Simulation summary

- protolytic elimination of CH₄ from Zn(CH₃)₂ + HCOOH to form Zn(HCOO)(CH₃) in the gas phase: transition-state theory with Eckart tunneling on ωB97M-V//ωB97X-D3(BJ) (remark: this method missed its lab check on rates) log10 k at 100 °C (high-pressure limit, k in cm³ molecule⁻¹ s⁻¹) -15.0, log10 k at 200 °C (high-pressure limit, k in cm³ molecule⁻¹ s⁻¹) -14.8, log10 k at 300 °C (high-pressure limit, k in cm³ molecule⁻¹ s⁻¹) -14.6, log10 k at 400 °C (high-pressure limit, k in cm³ molecule⁻¹ s⁻¹) -14.5
- a-InGaZnO (In:Ga:Zn = 1:4:1), Ga atom (bonded to 4 O; 3.84 Å from the defect) at an O vacancy (charge 0; the missing O was bonded to 1 In and 2 Ga; nearest metals Ga at 1.6 Å, Ga at 1.7 Å, In at 2.0 Å, Ga at 3.0 Å and Ga at 3.3 Å): HSE06 on r²SCAN geometries (remark: such values missed their lab check; a learned potential made the glass; the sign means little, as η is near 1) ⁷¹Ga NMR quadrupolar coupling parameter C_Q 13.8 MHz
- cubic Al1 Ir1 (Pm-3m), free-standing (111) slab, 3.03 nm thick,, conduction along [10-1] at 300 K, decomposed by atomic-sphere projection, 35 layers of atoms, each face ending in aluminum: r²SCAN proportion of the total ballistic conductance G_bal in atomic plane 25 from the top (a plane of aluminum) 0.2 %, proportion of the total ballistic conductance G_bal in atomic plane 26 from the top (a plane of iridium) 4.2 %, proportion of the total ballistic conductance G_bal in atomic plane 27 from the top (a plane of aluminum) 0.2 %, proportion of the total ballistic conductance G_bal in atomic plane 28 from the top (a plane of iridium) 4.7 %, proportion of the total ballistic conductance G_bal in atomic plane 29 from the top (a plane of aluminum) 0.3 %, proportion of the total ballistic conductance G_bal in atomic plane 30 from the top (a plane of iridium) 5.1 %
- AuTe2I (Pmma), r2SCAN structure, axes b < c < a: LAK + Boltzmann transport with a constant mean free path (remark: the same calculation in r2SCAN missed its lab check; without dispersion, so weakly bound layers or chains may lie too far apart; its Fermi surface is small, so slight doping could change this greatly; so anisotropic that a polycrystal's value can lie far from the mean) apparent carrier density 1/(e·abs(⟨R_H⟩)) at 295 K 0.0307 ×10²² cm⁻³, 295 K Hall mobility per nm of MFP 6.74 cm² V⁻¹ s⁻¹
- a-InGaZnO (In:Ga:Zn = 1:3:6), O atom (neighbours Ga at 1.84 Å (which has 4 O), Ga at 1.84 Å (4 O), Zn at 1.96 Å (3 O); 3.66 Å from the defect) at an O vacancy holding one H (charge 0; as H on metal; the missing O was bonded to 4 Zn; nearest metals Zn at 2.0 Å, Zn at 2.0 Å, Zn at 2.0 Å, Zn at 2.2 Å and Zn at 3.2 Å): r²SCAN (remark: a learned potential made the glass; it may ionize in a larger cell; this form is never the stable one in HSE06) s contribution to the local spin moment in the PAW sphere 0.005 electrons, p component of the local spin magnetization in the PAW sphere 0.033 electrons
- D022 Al₃Ta, J ⟂ [1-10] within the (111) surface plane, single crystal, diffuse surfaces with p = 0, Strukturbericht D0_22: r²SCAN + a Boltzmann size-effect model (remark: not checked against measurements; its bulk resistivity comes from a calculation that missed its lab check) 295 K resistivity of a 5 nm-thick film 72.5 μΩ-cm, 295 K resistivity of a 10 nm-thick film 51.9 μΩ-cm, 295 K resistivity of a 20 nm-thick film 39.8 μΩ-cm
- free-standing (-101) slab of monoclinic (P21/c) ZrO₂ with 8 cation layers, peroxide-type oxygen adsorption on both sides, 3 O per side per 35 Å² cell: r²SCAN+rVV10 (remark: not checked against measurements) surface formation energy (mean of both faces, relative to the crystal and free O2 at 0 K) 2.17 J/m^2, energy measured from the monoclinic (P21/c) bulk and a reservoir of free O₂ at 0 K 598.8 meV per cation, peroxide formation energy per added O, referenced to the clean slab and O₂ (negative = exothermic) 0.379 eV, vacuum-level difference ΔE_vac between the two sides (absolute value) 0.00 eV, ionisation potential shift relative to the clean slab (measured from the bulk valence band maximum, averaged over the two faces) 1.68 eV
- Cl-terminated Si(001)-(2×1) stepped surface whose SB step edges are rebonded, reaction PH3(g) + Cl* → PH2* + HCl(g) (exchange with a surface group; the two bonds swap partners) at a surface Si atom that is rebonded to a step, A = 4.73 nm² per surface cell: ωB97M-V//r²SCAN+rVV10 with a CCSD(T) cluster correction (remark: not checked against measurements; a higher saddle may lie on the way; the saddle covers only a later part of the step) activation energy with respect to the adsorbed reactant 1.20 eV, TS energy vs. separated reactants 0.84 eV, activation energy of the reverse reaction starting from the adsorbed products 0.30 eV
- bond scission of adsorbed SiH₃SiHSiH₃ that gives SiH₃SiH* and SiH₃* on Si-terminated MoSi₂(112) with the tetragonal crystal structure: r²SCAN+rVV10//rev-vdW-DF2 (remark: the same calculation in rev-vdW-DF2 missed its lab check; the saddle is mainly another motion than the bond's breaking) forward barrier E_a,fwd, referenced to the adsorbed reactant 0.55 eV
- the reaction Al(CH3CH(CH3)O)(CH3)* → Al(CH3CH(CH3)O)* + CH3* on Al-terminated γ-TiAl(110): RPBE//rev-vdW-DF2 forward barrier E_a,fwd, referenced to the adsorbed reactant 0.82 eV
- (0001) facet of hexagonal wurtzite ZnO hydroxylated to 5.6 bridging OH sites per nm², band of the rock of CH3 bonded to Si (mixed with the antisymmetric Si-C stretch of CH3 bonded to Si; the 2nd highest in wavenumber of 3 such; 2 modes per cell) at the reacting site after the step O-H* + SiMe3(NMe2) → O-SiMe3* + HNMe2, in-plane cell area of 1.1 nm²: rev-vdW-DF2 (remark: not checked against measurements; the slab has an unscreened polarization field; the product may have lower forms) I_IR per cell (E ⊥ surface) 1.7 km/mol
- Pb-doped m-HfO₂ (P21/c), 6.25 cat% Pb, with 3.12% compensating O vacancies, zero stress, one Hf₃₀Pb₂O₆₂ special quasirandom structure (SQS): HSE06 (remark: not checked against measurements) average high-frequency dielectric constant ε_∞ 4.40
- gas-phase reaction Pt(PMe3)4 → Pt(PMe3)3 + PMe3: a collision-limit estimate on ωB97M(2)//PBE0-D3(BJ) (remark: not checked against measurements) log10 of an upper bound on the high-pressure rate constant in s⁻¹ at 200 °C 8.2, log10 of an upper bound on the high-pressure rate constant in s⁻¹ at 300 °C 10.4, log10 of an upper bound on the high-pressure rate constant in s⁻¹ at 400 °C 11.9
- InGaZnO4 (P2/m), Si on Ga's site next to a vacancy of Zn, Ga and Zn ordered in rows, charge 0, spin 1/2, about C1 symmetry, nucleus: O with 1 Ga at 1.89 Å and 1 Zn at 1.99 Å, with the most spin: PBEsol on HSE06 geometries (remark: this charge is never the stable one) isotropic hyperfine parameter a for ¹⁷O -22.8 MHz, anisotropic ¹⁷O hyperfine coupling constant b (A∥ = a + 2b) -88.9 MHz, e²qQ/h for ¹⁷O -8.15 MHz, spin density integrated over the atom's Voronoi cell 0.602 electrons
- reaction Ru(EtCp)2* → Ru(EtCp)* + (EtCp)* on Ru(10-15) precovered with 1.2 (EtCp) per nm², in-plane cell area 1.69 nm²: RPBE//rev-vdW-DF2 (remark: an adsorbed state may be short-lived; the reactant is unbound in this method, so this means little; the top lies below the separated reactants or products) forward barrier E_a,fwd, referenced to the adsorbed reactant -0.20 eV
- gaseous SiCl3(StBu), name: (tert-butanethiolato)trichlorosilane: ωB97M-V//ωB97X-D3(BJ) S 3p character of the orbital vacated on vertical ionization 82 %, Cl 3p character of the orbital vacated on vertical ionization 7 %, C 2p character of the orbital vacated on vertical ionization 4 %, root-mean-square radius of the orbital emptied on vertical ionisation 1.7 Å
- hydroxylated m-HfO₂(-111) (2.3 terminal OH and 2.3 μ-OH per nm²), band of the O-H stretch of weakly hydrogen-bonded OH bonded to two Hf (one mode per cell) at the reacting site after the step O-H* + HfI4 → O-HfI3* + HI, in-plane cell area of 1.3 nm²: r²SCAN+rVV10 (remark: not checked against measurements; the product may have lower forms) I_IR per cell (E ⊥ surface) 2.1 km/mol
- bare rutile SnO2(110), ordered monolayer of the thiol C8H18S (R-SH → RS* + H*, R = octyl, H* on a surface anion): BEEF-vdW on rev-vdW-DF2 geometries (remark: this kind of calculation missed its lab check; sensitive to the slab's thickness; at one density or more, the slab's gap closes, so charge may pass between its sides) SAM packing density with the lowest energy per adsorbate (2.33 vs 3.11 vs 4.66) 2.33 molecules/nm²
- nitrogen substituting for oxygen in amorphous indium gallium zinc oxide (In:Ga:Zn = 1:3:2), O site, originally CN = 3 with r(O–Ga) = 1.86, 1.89 Å and r(O–In) = 2.19 Å, E_C − E_F = 0, w.r.t. ½N₂ and ½O₂: HSE06 (relaxed in HSE06) (remark: a learned potential made the glass; not checked against measurements, and a related check on crystals missed; one site in one model) formation energy of the defect in the 0 charge state 5.10 eV, formation energy of the defect in the -1 charge state 3.35 eV
- pristine platinum (111) surface, one impact of a neutral 4 eV Xe atom, incident axis tilted 45° from the surface normal, two top-layer Pt atoms 1.84 and 1.91 Å off axis, slab T = 0 K, depth from the top host atom (+ below, − above): r²SCAN molecular dynamics (remark: one trajectory, not a mean) depth coordinate of the projectile at time 142.7 fs -2.08 Å, depth coordinate of the projectile at time 172.7 fs -2.03 Å, depth coordinate of the projectile at time 244.7 fs -2.50 Å, depth coordinate of the projectile at time 316.7 fs -3.23 Å, depth coordinate of the projectile at time 388.7 fs -3.97 Å, depth coordinate of the projectile at time 460.7 fs -4.68 Å
- a-InGaZnO (In:Ga:Zn = 3:1:2), In atom (bonded to 5 O at 2.06 to 2.23 Å), quenched structure 3, no defects: r²SCAN (remark: such values missed their lab check, which had only other elements; a learned potential made the glass) ¹¹⁵In quadrupolar coupling constant C_Q 192 MHz, EFG asymmetry parameter η 0.38
- the aqueous oxidation of the Si-Sn bond of SiF3-SnH3 (a cluster model of SiGeSn) by HO2⁻, 3 further explicit waters, etchant at 1 mol/L, multistep oxidation: ωB97M-V/SMD//B3LYP-D4 (remark: this method missed its lab check; no saddle was found, so a constrained structure stands in for it) electronic energy of TS3 (Si–O bond formation) relative to separated reactants -103.4 kJ/mol
- beta-Ga2O3 (C2/m), Co on Ga's site, charge +1, spin 1/2, on the Ga site with 6 O at a mean 2.00 Å, about Cs symmetry, nucleus: O with 1 Co at 1.87 Å and 2 Ga at 1.87 to 1.99 Å, 1.87 Å from the atom with the most spin, mean of 2 alike: HSE06 isotropic hyperfine parameter a for ¹⁷O -2.83 MHz, anisotropic ¹⁷O hyperfine coupling constant b (A∥ = a + 2b) 9.86 MHz, spin density integrated over the atom's Voronoi cell -0.023 electrons, integrated p spin density inside the atomic PAW sphere -0.021 electrons
- CH₃OH* + Br* → CH₃O* + HBr* on Mo(110): harmonic transition-state theory on r²SCAN+rVV10//rev-vdW-DF2 (remark: the same calculation in rev-vdW-DF2 missed its lab check on barriers) log10 of the forward rate coefficient in s⁻¹ per surface site at 200 °C, for unit coverages of the reactants -1.2, log10 of the forward rate coefficient in s⁻¹ per surface site at 300 °C, for unit coverages of the reactants 1.2, log10 of the forward rate coefficient in s⁻¹ per surface site at 400 °C, for unit coverages of the reactants 2.9, common logarithm of the rate constant of the back reaction in s⁻¹ per site, at 300 °C and unit coverages 9.9
- NbO + NH₂ dissociation channel of the isolated NbO(NH₂) molecule: CCSD(T)//ωB97X-D3(BJ) (remark: not checked against measurements; some of this molecule's thresholds have a large triples correction) bond strength (BDE, 0 K) 3.63 eV
- bare TiN(100) surface, reaction [C2H5O]* + Mo(NtBu)2(NMe2)2 → NMe2* + [C2H5O]Mo(NtBu)2(NMe2) (Mo(NtBu)2(NMe2)2 = bis(tert-butylimido)bis(dimethylamido)molybdenum) at a full inhibitor layer of ethanol (bound by EtOH → C2H5O* + ½ H2; 6.7 per nm²), less one molecule per cell,, at a gas pressure of 10 Pa, in a 1.78 nm² simulation cell: transition-state theory on rev-vdW-DF2//r²SCAN+rVV10 (remark: not checked against measurements; from a constrained structure, not a true saddle; with estimated vibrations) log10 of the rate constant from the adsorbed state in s⁻¹ at 250 °C -19.1
- hafnon (HfSiO₄), point defect V_Si, charge state -4: r²SCAN net Bader charge of one silicon atom located 0.0 Å from the centre of the defect 3.23 e, average Bader charge of 6 O atoms 1.8 Å from the defect center -1.38 e, average Bader charge of 2 Hf atoms 2.8 Å from the defect center 2.67 e, average Bader charge of 2 O atoms 3.5 Å from the defect center -1.18 e, average Bader charge of 2 Hf atoms 3.8 Å from the defect center 2.71 e, average Bader charge of 2 O atoms 4.1 Å from the defect center -1.50 e
- interstitial H in amorphous Ga-Zn oxide (Ga:Zn = 1:2), charge -1, as a hydroxyl whose O is bonded to Zn at 2.04 Å, Zn at 2.06 Å, Zn at 2.08 Å, with the next O 2.7 Å from H: r²SCAN (remark: a learned potential made the glass; this method's wavenumbers just missed their lab check) calculated harmonic O-H stretch frequency 3711 cm^-1, R_O-H 0.968 Å, Bader charge of H 0.57 e
- bare W(100), one impact of a neutral 25 eV He atom, incident along the normal, on a line that passes 1.08 Å from W at the top and 1.44 Å from W 1.5 Å below the top, slab at 0 K, depths below the host's highest atom, negative above it: r²SCAN molecular dynamics (remark: one trajectory, not a mean) rise in potential energy 0.4 fs into the simulation 0.03 eV, rise in potential energy 2.2 fs into the simulation 0.10 eV, rise in potential energy 4.1 fs into the simulation 0.29 eV, rise in potential energy 6 fs into the simulation 1.13 eV, rise in potential energy 8 fs into the simulation 6.06 eV, rise in potential energy 10.2 fs into the simulation 6.40 eV
- dissociative attachment process e + BI₂ → I + BI⁻ in the gas phase: PBE0-D3(BJ)//ωB97X-D3(BJ) (remark: not checked against measurements) 0 K thermochemical threshold energy 1.74 eV
- 8-monolayer-thick WS₂ film with AbA BcB CaC AbA BcB CaC AbA BcB stacking order, stacking listed bottom to top, anions in uppercase: r²SCAN+rVV10 (remark: not checked against measurements) areal binding energy per interlayer interface 22.47 meV/Å^2
- w-AlN:Gd with Gd at 16.7% of cation sites, (0001) film with ε_xx = ε_yy = +2% in the film plane, one Al₄₀Gd₈N₄₈ SQS supercell, all dipoles reversed together via the layered hexagonal structure: PBEsol (remark: not checked against measurements) polarization switching barrier 268.0 meV per formula unit, ΔE(reversed − initial), same dopant site occupancy 4.3 meV per formula unit